Relaxed structures from a DFT study of these cases:
- an O vacancy with added H near the interface of Al2O3 on GaN(0001)
- an O vacancy near the interface of Al2O3 on GaN(0001)

They can include metastable forms and reference structures, such as a clean host or a free molecule. Learned potentials proposed many of the starting structures, and made any amorphous part.

A periodic cell (Al52Ga75H5N75O78, charge +1), relaxed in r2SCAN:
285
Lattice="11.4785 0 0 -0.4415 11.47 0 -0.3313 -0.3754 23.6772" pbc="T T T"
N 7.859 5.499 0.039
N 0.793 10.088 0.041
N 8.738 2.459 0.121
N 2.526 4.004 0.063
N 10.952 4.783 0.127
N 6.537 0.171 0.232
N 0.334 1.686 0.193
N 4.747 6.266 0.179
N 6.958 8.556 0.152
N 3.899 9.362 0.19
N 1.682 7.061 0.252
N 10.04 7.834 0.299
N 9.153 10.893 0.291
Ga 5.158 1.482 0.67
Ga 2.157 2.196 0.698
Ga 7.352 3.74 0.681
Ga 4.31 4.465 0.75
Ga 2.543 10.627 0.749
Ga 10.475 3.006 0.777
Ga 1.227 5.239 0.798
Ga 9.574 6.003 0.807
Ga 6.556 6.751 0.779
Ga 3.477 7.571 0.827
Ga 0.341 8.354 0.837
Ga 5.664 9.827 0.829
Ga 10.965 11.336 0.805
Ga 8.296 0.731 0.86
Ga 8.679 9.086 0.892
N 5.186 1.436 2.66
N 2.114 2.196 2.67
N 10.504 2.965 2.726
N 7.395 3.725 2.677
N 4.309 4.483 2.711
N 1.23 5.256 2.74
N 6.534 6.783 2.736
N 2.542 10.616 2.71
N 10.955 11.367 2.745
N 8.288 0.686 2.784
N 9.612 6.009 2.754
N 3.439 7.557 2.761
N 0.356 8.323 2.77
N 8.723 9.086 2.813
N 5.649 9.849 2.764
Ga 3.435 0.929 3.34
Ga 5.641 3.207 3.333
Ga 6.506 0.178 3.369
Ga 0.356 1.69 3.359
Ga 8.726 2.48 3.371
Ga 2.551 3.97 3.356
Ga 10.944 4.745 3.384
Ga 7.842 5.493 3.365
Ga 4.766 6.265 3.358
Ga 1.675 7.036 3.393
Ga 10.06 7.796 3.39
Ga 6.956 8.563 3.41
Ga 3.872 9.351 3.376
Ga 0.798 10.104 3.403
Ga 9.181 10.878 3.404
N 6.52 0.167 5.32
N 3.43 0.918 5.301
N 0.351 1.676 5.321
N 8.739 2.458 5.327
N 5.647 3.208 5.295
N 2.546 3.969 5.316
N 10.945 4.738 5.338
N 7.853 5.503 5.319
N 4.766 6.276 5.313
N 1.67 7.026 5.341
N 10.067 7.792 5.34
N 3.874 9.343 5.328
N 0.789 10.088 5.347
N 6.97 8.575 5.354
N 9.188 10.867 5.354
Ga 5.19 1.432 5.948
Ga 4.322 4.485 5.921
Ga 3.438 7.552 5.948
Ga 8.288 0.668 5.957
Ga 2.114 2.185 5.96
Ga 10.509 2.951 5.964
Ga 7.408 3.725 5.954
Ga 1.229 5.244 5.979
Ga 9.615 6.011 5.968
Ga 6.536 6.782 5.954
Ga 0.348 8.302 5.984
Ga 8.751 9.071 5.974
Ga 5.64 9.856 5.966
Ga 2.549 10.611 5.974
Ga -0.522 11.365 5.991
N 8.292 0.653 7.914
N 5.178 1.429 7.901
N 2.112 2.176 7.923
N 10.516 2.937 7.925
N 7.416 3.722 7.91
N 4.326 4.493 7.869
N 9.614 6.006 7.924
N 6.552 6.798 7.903
N 3.438 7.555 7.897
N 0.355 8.282 7.937
N 8.777 9.061 7.928
N 5.644 9.866 7.921
N 2.538 10.6 7.929
N 1.223 5.233 7.951
N -0.504 11.342 7.959
Ga 8.741 2.434 8.533
Ga 5.637 3.211 8.505
Ga 2.583 3.957 8.521
Ga 4.778 6.283 8.481
Ga 6.992 8.598 8.523
Ga 3.874 9.341 8.54
Ga 9.186 10.854 8.547
Ga 6.515 0.19 8.565
Ga 3.429 0.9 8.577
Ga 0.355 1.663 8.572
Ga 10.911 4.73 8.565
Ga 7.851 5.51 8.56
Ga 1.688 7.03 8.566
Ga 10.085 7.767 8.605
Ga 0.806 10.031 8.618
N 5.63 3.223 10.442
N 4.801 6.303 10.408
N 6.491 0.246 10.529
N 3.401 0.881 10.543
N 8.744 2.432 10.476
N 2.618 3.939 10.484
N 10.883 4.721 10.549
N 7.823 5.509 10.535
N 1.727 6.982 10.532
N 7.015 8.655 10.465
N 3.867 9.356 10.486
N 9.21 10.862 10.503
N 0.348 1.635 10.566
N 10.094 7.731 10.569
N 0.811 9.948 10.615
Ga 7.393 3.693 11.044
Ga 1.241 5.178 10.972
Ga 10.476 2.913 11.12
Ga 4.383 4.543 11.05
Ga 6.524 6.854 11.068
Ga 3.5 7.562 11.069
Ga 8.812 9.086 11.1
Ga 5.644 9.908 11.056
Ga -0.487 11.267 11.074
Ga 8.289 0.657 11.179
Ga 5.125 1.506 11.185
Ga 2.127 2.182 11.153
Ga 2.542 10.571 11.223
Ga 9.547 6 11.267
Ga 0.377 8.112 11.436
H 8.397 0.596 12.716
O 1.13 4.934 12.808
O 6.597 7.385 12.838
O 7.306 3.316 12.87
O 4.795 4.78 12.898
O 3.908 7.518 12.877
O 5.349 10.012 12.876
O 4.682 1.967 12.982
O 1.82 2.347 12.99
O 9.131 8.979 12.973
O 10.408 2.943 13.083
O 2.542 10.787 13.136
O -0.3 10.933 13.058
O 9.076 6.161 13.154
H 11.151 0.241 13.396
Al 5.6 3.323 13.745
Al 8.138 7.668 13.668
Al 0.549 3.512 13.755
Al 0.868 6.363 13.811
Al 5.304 8.392 13.798
Al 8.731 2.9 13.887
Al 4.05 6.066 13.886
Al 4.186 10.892 13.946
Al 10.398 9.22 14.308
Al 2.937 2.353 14.396
Al 1.211 11.13 14.426
O 2.438 6.18 14.699
O 8.634 1.353 14.805
O -0.242 5.292 14.834
Al 9.388 5.745 14.926
O 6.961 8.63 14.854
O 5.509 0.514 15.023
O 4.125 3.595 14.984
O 4.303 9.441 14.984
O 5.071 6.848 15.067
O 9.654 7.685 15.127
O 0.366 0.712 15.226
O 3.025 0.717 15.235
O 6.642 3.008 15.228
O 8.968 4.044 15.158
O 0.6 9.526 15.154
O 1.416 3.074 15.275
O 9.357 10.322 15.297
Al 10.082 0.57 15.534
Al 6.992 1.221 15.618
O 7.553 5.985 15.65
Al 7.87 9.664 15.99
Al 6.475 7.318 16.131
Al 7.447 4.264 16.266
Al 2.49 6.558 16.423
Al 4.482 0.874 16.532
Al 0.68 2.079 16.643
Al -0.073 5.229 16.639
O 7.212 11.133 16.599
Al 4.306 3.986 16.712
Al 4.104 9.211 16.676
O 0.764 6.778 16.792
O 2.649 8.265 16.759
O 10.348 1.651 16.855
O 9.769 5.862 16.94
Al 0.913 8.847 16.85
Al 9.551 7.629 17.092
O 7.914 8.288 17.102
O 6.131 1.492 17.231
O 3.794 2.395 17.297
O 5.895 4.561 17.345
O 3.172 5.246 17.373
O 5.327 8.073 17.355
O 10.686 8.942 17.422
O 0.219 3.726 17.481
O 3.996 10.789 17.48
O 8.484 3.88 17.756
Al 7.099 0.405 18.119
O 1.501 1.41 18.105
Al 9.467 2.501 18.079
O 1.499 9.794 18.413
Al 9.049 5.386 18.711
O 8.477 1.201 18.773
Al 3.334 2.339 19.012
O 9.651 7.213 18.995
Al 1.548 -0.036 19.146
Al 5.06 7.691 19.071
Al 10.283 9.381 19.11
Al 5.884 4.653 19.186
O 5.901 10.811 19.284
O -0.631 11.081 19.281
Al 0.335 3.519 19.357
O 2.17 3.692 19.383
O 10.697 4.985 19.428
Al 2.907 5.353 19.375
O 4.629 6.018 19.388
O 1.63 6.654 19.423
O 3.724 8.822 19.41
O 8.682 10.154 19.358
Al 4.092 10.655 19.391
O 10.551 2.268 19.471
O 3.384 0.594 19.579
Al 1.915 8.459 19.643
Al 9.873 0.55 19.697
O 4.844 3.264 19.671
O 7.521 5.217 19.706
Al -0.234 6.686 19.837
O 6.489 8.112 19.938
Al 7.119 9.699 19.877
O 0.077 8.514 20.07
O 1.577 -0.298 21.113
O 6.738 2.081 21.343
O 0.53 3.651 21.292
O 3.033 5.17 21.301
O 3.961 10.618 21.327
O 9.338 0.652 21.42
O 3.4 2.286 21.522
O 5.794 4.782 21.535
O 2.02 8.638 21.463
Al 5.25 2.942 21.564
O 8.955 3.865 21.579
O 10.761 6.325 21.562
O 7.246 9.768 21.642
Al 3.145 0.456 21.68
Al 7.592 5.14 21.661
O 8.011 6.93 21.725
O 4.819 7.646 21.734
O 10.022 9.276 21.75
Al 2.232 3.657 21.845
Al 0.468 9.597 21.78
Al 8.344 2.145 21.92
Al 10.601 4.521 21.928
Al 6.623 8.079 21.896
Al 4.47 5.902 22.002
Al 3.645 8.997 22.017
Al 9.614 7.539 22.156
Al 8.765 10.493 22.153
H -0.023 1.289 22.849
H 6.247 -0.235 22.889
H 1.354 6.714 22.909
N 3.087 0.511 23.646
N 5.259 2.864 23.643

A periodic cell (Al52Ga75H5N75O78, charge +1), relaxed in r2SCAN:
285
Lattice="11.4785 0 0 -0.4415 11.47 0 -0.3313 -0.3754 23.6772" pbc="T T T"
N 7.857 5.496 0.038
N 0.792 10.085 0.044
N 8.736 2.456 0.118
N 2.523 4.005 0.067
N 10.95 4.782 0.127
N 6.535 0.17 0.233
N 0.332 1.686 0.195
N 4.744 6.263 0.18
N 6.957 8.553 0.151
N 3.896 9.358 0.189
N 1.678 7.058 0.256
N 10.039 7.831 0.301
N 9.152 10.892 0.291
Ga 5.156 1.481 0.671
Ga 2.155 2.196 0.7
Ga 7.35 3.738 0.679
Ga 2.542 10.626 0.747
Ga 10.472 3.006 0.777
Ga 4.307 4.463 0.752
Ga 1.222 5.238 0.803
Ga 9.571 6 0.808
Ga 6.554 6.749 0.777
Ga 3.474 7.569 0.828
Ga 0.338 8.353 0.84
Ga 5.662 9.825 0.826
Ga 10.964 11.335 0.805
Ga 8.295 0.73 0.859
Ga 8.678 9.085 0.891
N 5.183 1.437 2.662
N 2.11 2.197 2.673
N 10.501 2.967 2.728
N 7.394 3.724 2.678
N 4.305 4.483 2.715
N 1.226 5.256 2.747
N 6.532 6.783 2.736
N 2.539 10.617 2.71
N 10.953 11.369 2.746
N 8.287 0.687 2.785
N 9.611 6.008 2.758
N 3.435 7.557 2.763
N 0.352 8.324 2.775
N 8.721 9.087 2.813
N 5.647 9.849 2.763
Ga 3.431 0.93 3.341
Ga 5.639 3.208 3.333
Ga 6.506 0.179 3.368
Ga 0.353 1.69 3.362
Ga 8.725 2.479 3.374
Ga 2.547 3.969 3.362
Ga 10.941 4.743 3.391
Ga 7.839 5.493 3.365
Ga 4.764 6.266 3.356
Ga 1.671 7.036 3.397
Ga 10.056 7.797 3.393
Ga 6.955 8.564 3.409
Ga 3.868 9.353 3.373
Ga 0.795 10.106 3.404
Ga 9.179 10.878 3.405
N 6.52 0.171 5.319
N 3.424 0.922 5.304
N 0.347 1.678 5.324
N 8.74 2.459 5.333
N 5.645 3.212 5.297
N 2.541 3.97 5.326
N 10.942 4.737 5.35
N 7.851 5.505 5.32
N 4.764 6.278 5.312
N 1.665 7.029 5.349
N 10.062 7.795 5.345
N 3.869 9.349 5.325
N 0.784 10.093 5.347
N 6.969 8.578 5.353
N 9.187 10.868 5.355
Ga 5.186 1.434 5.945
Ga 4.32 4.488 5.921
Ga 3.439 7.557 5.941
Ga 8.29 0.669 5.962
Ga 2.104 2.184 5.969
Ga 10.509 2.948 5.978
Ga 7.408 3.726 5.954
Ga 1.225 5.246 5.986
Ga 9.611 6.015 5.971
Ga 6.534 6.786 5.951
Ga 0.343 8.311 5.985
Ga 8.748 9.079 5.983
Ga 5.638 9.859 5.959
Ga 2.542 10.614 5.976
Ga 10.952 11.369 6
N 8.298 0.654 7.919
N 5.174 1.433 7.895
N 2.097 2.176 7.937
N 10.52 2.931 7.948
N 7.417 3.726 7.911
N 4.322 4.498 7.872
N 9.61 6.01 7.931
N 6.549 6.804 7.9
N 3.442 7.564 7.891
N 0.348 8.296 7.938
N 8.774 9.072 7.939
N 5.641 9.87 7.91
N 2.527 10.606 7.93
N -0.069 -0.121 7.962
N 1.218 5.239 7.974
Ga 8.737 2.434 8.542
Ga 5.638 3.212 8.497
Ga 2.584 3.949 8.514
Ga 4.778 6.291 8.479
Ga 1.69 7.057 8.542
Ga 6.985 8.606 8.522
Ga 3.872 9.355 8.531
Ga 6.517 0.191 8.551
Ga 3.424 0.904 8.577
Ga 0.349 1.643 8.625
Ga 10.893 4.726 8.565
Ga 7.843 5.517 8.56
Ga 10.081 7.776 8.607
Ga 0.79 10.05 8.641
Ga 9.196 10.864 8.583
N 5.628 3.23 10.432
N 4.799 6.312 10.411
N 6.494 0.25 10.501
N 3.397 0.895 10.537
N 8.741 2.441 10.485
N 2.605 3.948 10.497
N 7.814 5.522 10.532
N 1.733 7.007 10.518
N 6.997 8.664 10.464
N 3.864 9.371 10.472
N 9.216 10.875 10.536
N 0.341 1.604 10.631
N 10.876 4.723 10.581
N 10.089 7.738 10.571
N 0.796 9.957 10.618
Ga 1.22 5.212 10.834
Ga 7.389 3.704 11.039
Ga 4.391 4.549 11.028
Ga 10.475 2.894 11.142
Ga 6.522 6.873 11.078
Ga 3.51 7.587 11.061
Ga 8.791 9.098 11.096
Ga 5.635 9.93 11.062
Ga 8.281 0.657 11.186
Ga 5.138 1.496 11.163
Ga 2.117 2.173 11.178
Ga 2.53 10.578 11.21
Ga 9.529 6.018 11.276
Ga -0.509 11.226 11.3
Ga 0.375 8.138 11.407
H 8.315 0.622 12.723
O 1.284 4.921 12.812
O 7.277 3.36 12.864
H 2.206 4.616 12.881
O 4.7 4.754 12.911
O 6.579 7.394 12.855
O 3.924 7.569 12.869
O 9.077 8.978 12.949
O 5.326 10.076 12.876
O 4.746 1.892 12.958
O 1.838 2.449 13.028
O 10.381 2.983 13.094
O 9.053 6.153 13.145
O -0.297 10.701 13.133
O 2.523 10.811 13.094
Al 5.58 3.276 13.748
Al 8.137 7.678 13.682
Al 5.311 8.48 13.804
Al 8.68 2.917 13.895
Al 0.463 3.493 13.856
Al 4.118 6.138 13.872
Al 0.882 6.476 13.864
Al 4.137 10.985 13.953
Al 10.413 9.348 14.191
Al 1.117 11.071 14.325
Al 2.882 2.322 14.487
O -0.205 5.222 14.744
O 2.486 6.165 14.66
O 8.645 1.356 14.78
Al 9.383 5.759 14.914
O 6.958 8.664 14.859
O 5.544 0.524 15.042
O 4.136 3.517 14.996
O 4.277 9.489 14.975
O 5.077 6.891 15.093
O 9.659 7.685 15.082
O 0.439 0.733 15.242
O 3.077 0.673 15.197
O 6.678 3.007 15.212
O 8.981 4.057 15.157
O 0.628 9.495 15.17
O 1.404 3.087 15.336
O 9.37 10.335 15.298
Al 10.147 0.583 15.412
Al 7.025 1.213 15.631
O 7.551 5.995 15.657
Al 7.894 9.688 15.991
Al 6.497 7.352 16.141
Al 7.455 4.269 16.268
Al 2.532 6.542 16.4
Al 4.511 0.866 16.533
Al -0.051 5.181 16.593
O 7.201 11.132 16.611
Al 0.667 2.03 16.675
Al 4.322 3.953 16.718
O 0.795 6.722 16.678
Al 4.109 9.222 16.666
O 10.341 1.613 16.814
O 2.669 8.243 16.78
Al 0.941 8.869 16.835
O 9.809 5.856 16.888
Al 9.579 7.624 17.039
O 7.943 8.294 17.086
O 6.147 1.513 17.241
O 3.787 2.369 17.299
O 5.904 4.541 17.343
O 3.188 5.222 17.353
O 5.344 8.102 17.361
O 10.721 8.91 17.422
O 0.18 3.695 17.484
O 4.008 10.791 17.494
O 8.506 3.879 17.744
Al 9.489 2.487 18.048
Al 7.102 0.411 18.127
O 1.511 1.412 18.142
O 1.513 9.794 18.418
Al 9.057 5.379 18.702
O 8.487 1.203 18.769
Al 3.31 2.325 19.008
O 9.654 7.186 18.965
Al 5.061 7.694 19.068
Al 10.289 9.373 19.091
Al 1.552 -0.049 19.165
Al 5.882 4.647 19.184
O 5.907 10.816 19.298
O -0.627 11.071 19.275
Al 0.329 3.511 19.362
O 2.161 3.696 19.373
O 10.696 4.974 19.436
Al 2.908 5.349 19.365
O 4.628 6.018 19.373
O 1.623 6.65 19.391
O 3.727 8.819 19.426
O 8.688 10.143 19.354
Al 4.098 10.652 19.398
O 10.559 2.251 19.457
O 3.388 0.587 19.598
Al 1.915 8.452 19.638
Al 9.875 0.542 19.69
O 4.828 3.265 19.666
O 7.523 5.206 19.699
Al -0.24 6.679 19.828
O 6.49 8.108 19.939
Al 7.124 9.695 19.875
O 0.071 8.505 20.066
O 1.575 -0.307 21.119
O 6.734 2.082 21.34
O 0.529 3.642 21.296
O 3.029 5.171 21.295
O 3.962 10.612 21.338
O 9.338 0.647 21.415
O 3.394 2.288 21.525
O 5.791 4.781 21.529
O 2.015 8.625 21.461
Al 5.244 2.941 21.557
O 8.954 3.86 21.579
O 10.761 6.322 21.559
O 7.251 9.762 21.642
Al 3.146 0.453 21.68
Al 7.591 5.135 21.653
O 8.012 6.925 21.723
O 4.82 7.64 21.736
Al 2.23 3.658 21.849
O 10.025 9.27 21.757
Al 0.464 9.586 21.781
Al 8.342 2.14 21.914
Al 10.599 4.518 21.925
Al 6.623 8.075 21.893
Al 4.467 5.899 22.002
Al 3.642 8.989 22.013
Al 9.614 7.534 22.158
Al 8.768 10.49 22.152
H 6.243 -0.236 22.889
H -0.024 1.29 22.851
H 1.348 6.712 22.913
N 3.085 0.511 23.648
N 5.256 2.863 23.644

A periodic cell (Al52Ga75H5N75O78, charge +3), relaxed in HSE06:
285
Lattice="11.4785 0 0 -0.4415 11.47 0 -0.3313 -0.3754 23.6772" pbc="T T T"
N 2.54 4.005 0.032
N 8.762 2.472 0.13
N 7.89 5.512 0.064
N 0.808 10.098 0.051
N 6.556 0.181 0.243
N 0.35 1.696 0.203
N 10.973 4.791 0.178
N 4.768 6.281 0.2
N 6.981 8.568 0.161
N 3.923 9.374 0.21
N 1.702 7.066 0.261
N 10.068 7.842 0.282
N 9.178 10.909 0.275
Ga 5.18 1.49 0.676
Ga 2.172 2.206 0.694
Ga 7.376 3.751 0.696
Ga 4.32 4.474 0.743
Ga 10.493 3.006 0.802
Ga 1.262 5.244 0.81
Ga 9.595 6.025 0.832
Ga 6.577 6.765 0.79
Ga 3.494 7.582 0.837
Ga 0.361 8.361 0.839
Ga 5.689 9.838 0.841
Ga 2.561 10.638 0.751
Ga 10.983 11.346 0.81
Ga 8.316 0.738 0.856
Ga 8.707 9.099 0.88
N 5.197 1.441 2.665
N 2.123 2.201 2.668
N 10.513 2.968 2.743
N 7.408 3.727 2.688
N 4.315 4.483 2.709
N 6.544 6.783 2.747
N 2.552 10.62 2.717
N 8.3 0.69 2.783
N 1.246 5.255 2.752
N 9.627 6.016 2.775
N 3.446 7.556 2.771
N 0.366 8.322 2.777
N 8.738 9.086 2.808
N 5.662 9.849 2.774
N 10.966 11.37 2.752
Ga 3.443 0.936 3.333
Ga 5.648 3.213 3.329
Ga 6.518 0.181 3.361
Ga 0.369 1.694 3.358
Ga 8.736 2.479 3.377
Ga 2.563 3.967 3.362
Ga 10.957 4.745 3.389
Ga 7.852 5.495 3.368
Ga 4.772 6.263 3.355
Ga 1.684 7.035 3.398
Ga 10.072 7.803 3.398
Ga 6.97 8.562 3.405
Ga 3.882 9.349 3.367
Ga 0.807 10.102 3.4
Ga 9.188 10.878 3.392
N 6.522 0.161 5.315
N 3.43 0.923 5.299
N 0.354 1.679 5.322
N 8.743 2.452 5.339
N 5.647 3.211 5.297
N 2.545 3.962 5.328
N 7.856 5.497 5.325
N 4.762 6.266 5.318
N 3.876 9.326 5.323
N 9.185 10.859 5.345
N 10.949 4.729 5.351
N 1.668 7.017 5.358
N 10.071 7.788 5.363
N 6.971 8.564 5.356
N 0.79 10.08 5.356
Ga 8.289 0.66 5.943
Ga 5.196 1.431 5.925
Ga 7.408 3.719 5.947
Ga 4.316 4.479 5.925
Ga 6.531 6.768 5.943
Ga 3.438 7.539 5.945
Ga 5.638 9.848 5.943
Ga 2.563 10.608 5.934
Ga 2.109 2.181 5.967
Ga 10.512 2.944 5.975
Ga 1.228 5.231 5.981
Ga 9.616 5.996 5.959
Ga 0.356 8.292 5.985
Ga 8.744 9.072 5.958
Ga 10.948 11.371 5.957
N -0.087 -0.12 7.922
N 8.289 0.63 7.906
N 5.189 1.424 7.88
N 2.094 2.163 7.95
N 7.41 3.713 7.91
N 4.3 4.48 7.883
N 9.61 5.981 7.929
N 6.533 6.77 7.9
N 3.42 7.527 7.918
N 8.75 9.057 7.929
N 5.624 9.845 7.904
N 2.559 10.593 7.885
N 10.511 2.925 7.956
N 1.21 5.211 7.97
N 0.358 8.269 7.991
Ga 6.509 0.165 8.527
Ga 3.444 0.89 8.522
Ga 8.723 2.412 8.513
Ga 5.627 3.207 8.479
Ga 2.563 3.945 8.55
Ga 4.765 6.259 8.496
Ga 10.04 7.75 8.526
Ga 6.952 8.57 8.483
Ga 3.861 9.316 8.522
Ga 0.813 10.096 8.504
Ga 9.188 10.851 8.538
Ga 0.335 1.634 8.6
Ga 10.909 4.713 8.594
Ga 7.842 5.497 8.55
Ga 1.693 6.97 8.565
N 5.614 3.224 10.423
N 4.761 6.277 10.436
N 6.953 8.6 10.431
N 6.476 0.198 10.496
N 3.436 0.859 10.48
N 8.702 2.386 10.46
N 2.58 3.925 10.532
N 7.824 5.504 10.535
N 3.844 9.302 10.479
N 0.848 10.043 10.477
N 9.208 10.822 10.51
N 0.317 1.566 10.638
N 10.856 4.696 10.59
N 10.054 7.73 10.561
N 1.669 6.921 10.673
Ga 0.361 8.267 10.849
Ga 7.382 3.681 10.997
Ga 8.721 9.048 10.975
Ga 5.614 9.871 11.031
Ga 5.148 1.488 11.095
Ga 2.133 2.12 11.07
Ga 10.423 2.872 11.109
Ga 4.356 4.515 11.066
Ga 6.498 6.813 11.075
Ga 3.478 7.532 11.131
Ga 8.265 0.616 11.155
Ga 1.173 5.075 11.191
Ga 2.58 10.573 11.171
Ga -0.52 11.163 11.25
Ga 9.544 5.973 11.287
H 8.289 0.419 12.704
O 7.279 3.36 12.826
O 2.015 1.877 12.936
O 4.746 2.001 12.914
O 1.012 4.32 12.91
O 4.74 4.765 12.939
O 6.57 7.28 12.861
O 3.853 7.493 12.948
O 8.797 9.025 12.943
O 5.391 9.935 12.869
O 10.264 2.703 13.027
O -0.192 10.235 13.004
O 2.626 10.735 13.087
O 9.213 6.237 13.164
H 8.29 9.816 13.18
Al 0.475 2.445 13.644
Al 5.641 3.373 13.728
Al 8.057 7.501 13.809
Al 5.322 8.329 13.817
Al 8.649 2.936 13.887
Al 4.064 6.059 13.948
Al 4.227 10.763 13.95
Al 3.351 2.015 14.118
Al 1.151 11.053 14.218
Al 10.502 9.345 14.417
O 0.183 0.836 14.482
Al 1.235 4.76 14.545
O 8.527 1.386 14.784
O 6.96 8.646 14.846
O 2.557 5.841 14.904
O 5.369 0.579 14.965
O 4.146 3.391 15.002
Al 9.581 5.806 14.95
O 4.375 9.399 15.017
O 8.994 4.134 15.079
O 5.102 6.849 15.087
O 9.715 7.8 15.098
O 2.91 0.663 15.236
O 1.256 3.074 15.168
O 6.691 3.068 15.185
O -0.182 5.393 15.249
O 9.31 10.416 15.234
Al 10.076 0.678 15.271
O 0.616 9.66 15.31
O 7.596 6.109 15.486
Al 6.892 1.241 15.588
Al 7.852 9.713 15.972
Al 7.508 4.353 16.192
Al 6.481 7.361 16.154
O 7.059 11.126 16.51
Al 4.361 0.869 16.562
O 10.496 1.715 16.626
Al 2.45 6.54 16.564
Al 0.774 2.242 16.737
Al 4.315 3.933 16.724
O 2.652 8.259 16.706
Al 4.109 9.196 16.706
Al 0.93 8.901 16.95
O 9.632 5.994 16.986
Al -0.173 5.374 17.063
O 0.766 6.87 17.102
Al 9.546 7.754 17.137
O 7.902 8.35 17.089
O 6.06 1.513 17.187
O 5.932 4.599 17.285
O 3.741 2.397 17.394
O 5.334 8.066 17.382
O 0.403 3.784 17.532
O 3.189 5.206 17.46
O 10.671 9.049 17.471
O 3.985 10.782 17.482
O 8.556 3.904 17.682
Al 9.525 2.479 17.911
O 1.448 1.299 18.021
Al 7.064 0.423 18.052
O 1.544 9.786 18.47
O 8.542 1.168 18.567
Al 9.025 5.451 18.709
Al 5.931 4.693 19.142
O 9.667 7.319 19.052
Al 5.091 7.708 19.108
Al 1.551 -0.041 19.159
Al 3.479 2.372 19.17
O 10.8 5.113 19.17
Al 10.268 9.38 19.203
O 5.902 10.87 19.273
O 10.552 2.306 19.355
Al 0.362 3.541 19.39
Al 2.966 5.344 19.43
O 4.685 6.029 19.401
O 3.754 8.833 19.417
O 8.672 10.202 19.378
Al 4.095 10.664 19.397
O -0.623 11.081 19.366
O 2.214 3.65 19.497
O 1.708 6.653 19.533
O 3.394 0.603 19.577
Al 9.863 0.568 19.65
O 4.944 3.31 19.686
O 7.547 5.236 19.689
Al 1.964 8.46 19.701
Al -0.18 6.741 19.84
Al 7.108 9.767 19.903
O 6.516 8.166 19.951
O 0.131 8.528 20.107
O 1.613 -0.28 21.132
O 6.779 2.115 21.347
O 0.503 3.71 21.271
O 3.098 5.165 21.323
O 3.989 10.63 21.328
O 9.34 0.694 21.379
O 3.457 2.294 21.474
O 10.732 6.29 21.512
O 2.057 8.665 21.503
Al 5.314 2.986 21.614
O 8.987 3.896 21.581
O 5.84 4.811 21.581
Al 3.177 0.458 21.692
Al 7.617 5.162 21.705
O 8.018 6.945 21.729
O 4.847 7.664 21.741
O 10.031 9.288 21.718
O 7.25 9.809 21.663
Al 2.251 3.664 21.8
Al 0.502 9.623 21.794
Al 8.374 2.171 21.934
Al 6.646 8.109 21.906
Al 10.605 4.536 22.015
Al 4.513 5.922 22.031
Al 3.68 9.019 22.042
Al 9.627 7.547 22.137
Al 8.787 10.526 22.131
H 6.267 -0.233 22.902
H -0.017 1.294 22.862
H 1.385 6.721 22.92
N 3.11 0.527 23.649
N 5.283 2.876 23.655
